Simulation summary

| Compound | Symmetry | measured | Theory | Remark | Formation enthalpy [eV/atom] |
|---|---|---|---|---|---|
| tetragonal In2CdF4 | I4/mmm, no. 139 | - | vdW-DF2 | - | -2.21 |
| tetragonal Al4La | I4/mmm, no. 139 | Al4La (phase not stated): formation enthalpy = -42.2 kcal/mol (298 K) | DFT-LDA | - | -0.19 |
| HfSn2PtS8 | C2/m | - | HSE | - | -0.72 |
| CGe5Si2 | P3m1 | - | r²SCAN | - | 0.32 |
| cubic Mg4PtAu3Sb4 | P-43m, no. 215 | - | DFT-LDA | - | -0.55 |
| trigonal YAgSeS | P3m1, no. 156 | - | r²SCAN | - | -1.50 |
| hexagonal Ru2Si3 (ruthenium sesquisilicide) | P6_3/mmc, no. 194 | - | rMS-RPBEl | - | -0.24 |
| tetragonal MgGa2Zn2 | I4/mmm, no. 139 | - | GGA-PBEsol | - | -0.05 |
| trigonal SrZn2P2 | P-3m1, no. 164 | - | SevenNet-0 (machine-learned potential) | - | -0.71 |
| Ta3Nb2Mo | Cmmm | - | r²SCAN+SOC | - | -0.07 |
| orthorhombic Sc2Mn2NiRh3 | Fmmm, no. 69 | - | optB86b-vdW | doubtful: it includes the strain energy of another functional's geometry | -0.50 |
| orthorhombic MnInSn | Pmmm, no. 47 | - | GGA-PBEsol | - | 0.12 |